formula & symmetry & method & HSE06 conduction band offset relative to cubic SiC [eV] & HSE06 valence band offset (hole barrier) from cubic SiC [eV] & lowest carrier injection barrier from cubic-phase SiC calculated with HSE06 for the lowest-energy facet [eV] \\
\hline
TlBO3 (10-14) surface & R-3c, rhombohedral & band alignment (HSE06, as a correction to r2SCAN) & -1.32 & 1.39 & -1.32 \\
schafarzikite-type ZnSb2O4 (110) surface & - & band alignment (HSE06, as a correction to r2SCAN) & 0.66 & 0.74 & 0.66 \\